Computed values

When Sm2Ge2O7 in Fd-3m, #227 is calculated with HSE06, the density is 7.31 g/cm³ and the energy above competing phases is 53 meV/atom.
We ran r2SCAN on NiTi7O16 in P-1, #2 and found that its calculated band gap is 1.20 eV.
When FePd in C2/m is calculated with r2SCAN, the energy above competing phases is 45 meV/atom, the cohesive energy is 4.46 eV/atom and the states at Fermi level is 0.66 per eV per atom.
When TaO2F in P3121, #152 is calculated with r2SCAN, the volume is 15.0 Å³ per atom.
When Co2ZrIn in Fm-3m, #225 is calculated with r2SCAN, the largest atomic moment is 1.46 μB, the magnetisation is 0.00 T, the size of the spin polarisation at Fermi level is 0.00 % and the lead of parallel spins over the best other order is -115 meV per magnetic atom.
When ZnTi2O2(AsO4)2 in P21/c, #14 is calculated with r2SCAN+rVV10, the electrons' distance to the next band at their edge is 0.25 eV, the holes' least distance to the next band, among the states near their edge is 0.00 eV, the hole mass in the lightest direction is 2.14 mₑ, the hole mass in the heaviest direction is 8.96 mₑ, the distance from the holes' edge to the other spin's is 0.00 eV and the holes' distance to the next band at their edge is 0.23 eV.
We ran r2SCANh on Na2BaSr6Si2S7 in P21/m, #11 and found that its magnetic moment is 0.00 μB per atom.
We ran r2SCAN on Ta14Nb8HgBi4 in P4/mmm, #123 and found that its magnetic moment is 0.00 μB per atom.